Calculated properties

tetragonal Pb3GeSn2 [No. 119], at 3 GPa
functional: PBEsol
a-axis lattice constant: 4.542 Å
c lattice constant: 19.32 Å
ρ_calc: 7.763 g/cm3
⟨dNN⟩: 2.764 Å
average distance from the Pb site to its 4 nearest neighbors: 2.785 Å

orthorhombic Ga2NbScSb2 [No. 38], +0.8% biaxial strain parallel to (001)
functional: PBEsol
atomic volume: 20 Å3/atom

A15 Mo3Si [No. 223]
functional: LAK
remark: doubtful
density of electronic states g(E) within roughly 0.2 eV on either side of the Fermi level: 0.471 states/eV per atom

AgIn5S8 [F-43m], +1% biaxial strain in the (001) plane
functional: PBEsol
atomic volume: 23 Å3/atom